First-principles data

[DFT-r2SCAN] Ni2Si (dinickel silicide) [No. 62], Na impurity, Δμ_i ≤ 0 and vacancy E_f ≥ 0 as the only bounds on the rich limits, no limits from other compounds (remark: this method missed its lab check): equilibrium activation energy of diffusion by Ni vacancies, from its most stable site (Ni-rich) = 3.55 eV, equilibrium activation energy of diffusion by Ni vacancies, from its most stable site (Si-rich) = 1.59 eV
[r2SCAN on HSE06 geometries] sapphire (aluminium oxide), Cl-F pair (Cl_O–F_O), charge +1, spin 1/2, about C1 symmetry, nucleus: O with 4 Al at 1.85 to 1.98 Å, 1.85 Å from the atom with the most spin (remark: this charge is never the stable one): quadrupole coupling eQVzz/h of ¹⁷O = 2.61 MHz, net spin on the atom (in its Voronoi cell) = 0.030 electrons
[r2SCAN on r2SCAN+rVV10 geometries] non-crystalline HfO2 carrying 6.7 OH per nm² of surface, N atom (in C4H13HfN2O; bonded to 2 C and Hf, and to Hf of the surface) of the adsorbed product of the step O-Hf(NMe2)3* + H2O → O-Hf(NMe2)2(OH)* + HNMe2 (earlier: Hf(NMe2)4 binds at O-H and loses NMe2 as HNMe2), adsorbed at an areal density of 0.84/nm² (remark: one small patch, and a learned potential made the glass; the product may have lower forms): Bader charge of N (ground state) = -1.31 e, Bader charge of N (with the core hole, counting its charge) = -1.22 e, adsorbate's gain of Bader electrons with the core hole (which overstates the charge transfer) = 0.21
[PBEsol ΔSCF on HSE06 geometries] SiO2 film on Si3N4, N atom (bonded to 1 N at 1.43 Å and 2 Si at 1.72 to 1.74 Å; 3.5 Å from the defect's centre; 3.0 Å into the amorphous Si3N4 from the interface) at interstitial O (charge 0; 0.5 Å into the amorphous Si3N4 from the interface) in a stack (remark: atoms' shifts narrowly missed their lab check; one small model of the interface): core-level N 1s binding-energy shift (relative to the same atom without the defect) = 1.11 eV, initial-state part of the N 1s shift (relative to the same atom without the defect) = 1.08 eV, final-state (screening) part of the N 1s shift (relative to the same atom without the defect) = 0.03 eV